Simulation summary

Within r2SCAN, wurtzite AlN with 33.3% Sb on the cation sublattice (zero pressure, one Al$_{32}$Sb$_{16}$N$_{48}$ SQS, single-domain state) (remark: the same calculation in r2SCAN+rVV10 missed its lab check; the gap is narrow, which makes responses unsure) is found to have a piezoelectric strain coefficient d$_{31}$ of -0.1 pm/V and a piezoelectric strain coefficient d$_{15}$ of -0.5 pm/V. The reaction Mo(CO)6 → Mo(CO)5* + CO on a-SiO$_{2}$ with 4.1 F/nm² (1.45 nm² supercell) was studied in rev-vdW-DF2//r²SCAN+rVV10 (remark: r2SCAN+rVV10 missed its lab check on barriers; one patch of a glass that a learned potential made; the saddle may be that of another motion; the slab has a lower form), where its activation energy from the adsorbed state equals 1.60 eV and its E$_{TS}$ − E(separated reactants) equals 1.09 eV. Within HSE06 (relaxed in HSE06), H_i defect in amorphous In-Ga-Zn oxide, cation ratio In:Ga:Zn = 2:3:1 (N = 174 atoms, sample 2, E$_{F}$ − E$_{CBM}$ = 0, with respect to ½H$_{2}$) (remark: a learned potential made the glass; not checked against measurements) is found to have a defect formation energy at the lowest-energy site, q = +1 of -1.33 eV and a formation energy at the most stable site in charge state -1 (hydride only at charge -1) of 0.34 eV. Within PBE0-D4//rev-vdW-DF2, solid V(NMe2)4 (P$\bar{1}$ molecular crystal with 4 formula units in the primitive unit cell) (remark: the same calculation in rev-vdW-DF2 missed its lab check on differences between like compounds) is found to have an electronic sublimation energy (no vibrational corrections) of 73.7 kJ mol⁻¹, a molar sublimation enthalpy Δ_subH_m(298 K) of 69.5 kJ mol⁻¹ and a D4 dispersion contribution to the static sublimation energy of 85.7 kJ mol⁻¹. Within rev-vdW-DF2, the reaction AlH3(N(CH3)3)* → AlH2(N(CH3)3)* + H* on Ir(111) precovered with 11.6 F per nm² (surface cell area 1.03 nm²) (remark: this method missed its lab check on clean surfaces' barriers; it may split as it lands; the saddle has no imaginary mode on a rigid slab) is found to have an activation energy from the adsorbed reactant of 0.15 eV. Within r2SCAN, an O atom (bonded to 1 In, 1 Ga and 2 Zn; 3.79 Å from the defect) at an O vacancy holding two H (charge +2; as one H on metal and a hydroxyl; the missing O was bonded to 2 In, 1 Ga and 1 Zn; nearest metals Zn at 2.0 Å, Ga at 2.1 Å, In at 2.6 Å, In at 2.7 Å and Ga at 3.3 Å) in amorphous InGaZnO4 of low density (4.75 g/cm³) (remark: not checked against measurements; a learned potential made the glass; without the cell's charged background, about 0.2 eV higher per unit of positive charge; with the core hole its sign may differ) is found to have an O 1s XPS binding energy shift (initial-state approximation) referenced to the mean of all O sites in the defect-free film of 0.10 eV and an initial-state O 1s core-level shift (CLS) from the same atom's binding energy in the pristine structure of 0.07 eV. Within B3LYP-D4/C-PCM with no outer waters, Co(C$_{6}$H$_{5}$N$_{3}$)(H$_{2}$O)$_{5}$²⁺ (aq) (octahedral, quartet, ligand bound by 1 ring N, protonated at ring N; ligand, in any protonation state: benzotriazole) is found to have a highest harmonic vibrational frequency of 3828 cm^-1. tBuNH2 adsorbed on amorphous HfO2 with 6.7 OH per nm² (0.84 intact molecules per nm²) was studied in ωB97M-V//r²SCAN+rVV10 (remark: not checked against measurements; one small patch, and a learned potential made the glass), where its adsorption energy (negative if bound) equals -1.45 eV. The etch step (*Si)GeBr3 + HF(g) → *SiH + GeBr3F(g) (HF breaking the last Ge-Si back bond) on mono-H-terminated Si(111), one H per top-layer Si (1.15 nm² surface cell) was studied in transition-state theory on r²SCAN+rVV10 (remark: this method missed its lab check on barriers; a lower path may exist), where its log10 of the rate per empty site in s⁻¹ for gas-phase reactant at 1 Torr crossing the barrier at 25 °C equals -29.9, its log10 of the rate per empty site in s⁻¹ for gas-phase reactant at 1 Torr crossing the barrier at 250 °C equals -15.9, its log10 of the rate per empty site in s⁻¹ for gas-phase reactant at 1 Torr crossing the barrier at 600 °C equals -8.3, its log10(k/s⁻¹) from the adsorbed state at 25 °C equals -25.0 and its log10(k/s⁻¹) from the adsorbed state at 250 °C equals -9.3. The removal of one surface atom as SiO(g) on 2×1 dimer-reconstructed (100) face of Si$_{0.5}$Ge$_{0.5}$, with one H bonded to each dimer atom, once it has adsorbed 6.5 × 10¹⁴ O cm⁻² (1.23 nm² surface cell) was studied in rev-vdW-DF2//r²SCAN+rVV10 (remark: not checked against measurements; a rebuilt layer, which a real surface needn't reach; an upper bound; one random arrangement of the alloy), where its E$_{removal}$ (easiest site found, any ligands from the surface) equals 3.60 eV. A C atom (bonded to 3 H and C) of intact adsorbed MeCHO on bare (110)-oriented tungsten surface (areal coverage of 0.88 per square nanometer) was studied in r²SCAN+rVV10, where its bond distance R(C–H) equals 1.09 Å, its interatomic distance between bonded C atoms equals 1.52 Å and its vertical distance above the highest heavy atom of the adsorbate-free surface equals 3.0 Å. Within RPBE, the Σ77 (645)[11-2] symmetric tilt grain boundary in CsCl-type NiAl (remark: not checked against measurements; a lower structure may exist; may depend on the cell's size) is found to have a grain boundary energy per unit area of 0.927 J m⁻². The jump of one solute Zn atom into a neighboring Cu vacancy in Cu (Fm-3m) (2.53 Å jump with fractional vector 0, 0.5, 0.5) was studied in r2SCAN (remark: not checked against measurements), where its migration barrier equals 0.58 eV. the MgH + Cl⁺ dissociation channel of isolated MgHCl⁺ was studied in ωB97M-V//ωB97X-D3(BJ) (remark: not checked against measurements), where its fragmentation energy at 0 K equals 7.48 eV. A Ge atom (bonded to 2 Cl, and to O of the surface) of intact adsorbed GeCl2 on hydroxylated α-Al$_{2}$O$_{3}$(0001) (15.3 bridging OH/nm²) (areal coverage of 0.73 per square nanometer) was studied in r²SCAN on r²SCAN+rVV10 geometries, where its initial-state Bader charge of Ge (no core hole) equals 1.16 e, its Bader charge of Ge with the core hole (hole charge included) equals 1.45 e and its extra electrons in the adsorbate's Bader volumes with the core hole relative to the ground state (overestimate of charge transfer) equals 0.26. the reactant complex of the gas-phase ligand exchange WOCl4 + SiH3N(CH3)2 → WO(N(CH3)2)Cl3 + SiH3Cl (singlet spin state) was studied in ωB97M-V//ωB97X-D3(BJ) (remark: not checked against measurements), where its enthalpy minus the summed enthalpies of the isolated reactants, all at 298 K equals -65.9 kJ mol⁻¹.